DFT results

RhSrGeSi$_{2}$ (#107)
functional: PBEsol
N(E) within ~0.4 eV of E$_{F}$: 0.372 states/eV per atom

RhMnTiHf (#99), neutral hafnium vacancy defect, 32-atom cell
functional: r2SCAN
N(E) within ~0.4 eV of E$_{F}$: 0.453 states/eV per atom
near-E$_{F}$ spin polarization: -36.83 %
net spin magnetic moment per cell: 2.937 μ_B
maximum spin magnetic moment on a single atom: 1.325 μ_B

ordered Zr$_{0.75}$Ti$_{0.25}$Te$_{2}$ (#12), neutral fluorine interstitial defect, 24-atom cell
functional: optB88-vdW
N(E) within ~0.4 eV of E$_{F}$: 0.337 states/eV per atom

Ag$_{7}$Cu$_{2}$ (#162)
functional: HSE06
N(E) within ~0.4 eV of E$_{F}$: 0.218 states/eV per atom

SnIn$_{2}$AgAu$_{2}$ (#115)
functional: PBEsol
remark: doubtful
N(E) within ~0.4 eV of E$_{F}$: 0.394 states/eV per atom

Ag$_{3}$Pt (#221), iron substitutional on silver, 4.17% Fe
functional: HSE06
N(E) within ~0.4 eV of E$_{F}$: 0.217 states/eV per atom
near-E$_{F}$ spin polarization: -3.79 %
net spin magnetic moment per cell: 3.882 μ_B
maximum spin magnetic moment on a single atom: 3.639 μ_B

Au9AgIn2 (P4/mmm), neutral In interstitial, 24-atom cell
functional: r2SCAN+SOC
N(E) within ~0.4 eV of E$_{F}$: 0.307 states/eV per atom

Mo$_{6}$SrS$_{8}$ (#148)
functional: HSE06
N(E) within ~0.4 eV of E$_{F}$: 0.372 states/eV per atom

MoW$_{4}$O$_{12}$ (#139), vanadium substitutional on tungsten, 1 in 8
functional: HSE06
remark: doubtful: the cells may differ in a second way, such as a distortion that only some of them made, so their differences needn't come from the stated change
N(E) within ~0.4 eV of E$_{F}$: 0.123 states/eV per atom
near-E$_{F}$ spin polarization: 5.07 %
net spin magnetic moment per cell: 5.897 μ_B
maximum spin magnetic moment on a single atom: 1.562 μ_B

D019 Co$_{3}$Mo (#194), aluminum substitutional on molybdenum, 16.7% Al
functional: r2SCAN+rVV10
N(E) within ~0.4 eV of E$_{F}$: 0.755 states/eV per atom
near-E$_{F}$ spin polarization: -20.81 %
net spin magnetic moment per cell: 8.974 μ_B
maximum spin magnetic moment on a single atom: 0.771 μ_B

AgAu$_{6}$ (#123), nickel substitutional on silver, 1 in 4
functional: HSE06
N(E) within ~0.4 eV of E$_{F}$: 0.230 states/eV per atom

Ir$_{2}$Zr$_{2}$La (#139), neutral zirconium vacancy defect, 25-atom cell
functional: vdW-DF-C09
N(E) within ~0.4 eV of E$_{F}$: 0.840 states/eV per atom